Calculated properties

Within RPBE//r²SCAN+rVV10, the reaction GeH3* → GeH2* + H* (decomposition of an adsorbed fragment; the group's H moves to a surface Si atom that is two bonds from its site, and its Ge atom bonds to a surface Si atom that is bonded to its site) at the two atoms of one dimer (Si-GeH3 and Si-H) on otherwise clean Si(001)-2×1 under +3.0% in-plane strain (2.51 nm² simulation cell) (remark: r2SCAN+rVV10 missed its lab check on barriers; a bare dimer is flat rather than buckled in some state; on this stretched face a flat dimer may be lower; the path was followed in a higher electronic state) is found to have an Ea of 0.69 eV and an Ea,rev of 0.53 eV.
The etch step (*O)3Si(SH) + HCl(g) → (*O)2SiCl(SH) + *OH (HCl breaking the Si-O back bond) on α-cristobalite SiO2(101) with 4.9 single silanols per nm² (1.63 nm² cell) was studied in HSE06-D3(BJ)//r²SCAN+rVV10 with a ωB97M-V cluster correction (remark: r2SCAN+rVV10 missed its lab check on barriers), where its activation energy from the adsorbed state equals 1.83 eV, its transition-state energy relative to the separated reactants equals 1.39 eV and its Ea,rev equals 0.43 eV.
The reaction NH2* + AcOH → OAc* + NH3 (AcOH = acetic acid) on a-Si3N4 with 4.3 NH2/nm² and 4.3 NH/nm² (1.16 nm² periodic slab model) was studied in optB88-vdW//r²SCAN+rVV10 (remark: r2SCAN+rVV10 missed its lab check on barriers; an unconfirmed saddle; its edge-sharing tetrahedra may be unusually reactive; one patch of a glass that a learned potential made; the slab has a lower form), where its activation barrier from the adsorbed state equals 0.78 eV and its transition-state energy relative to the separated reactants equals -0.26 eV.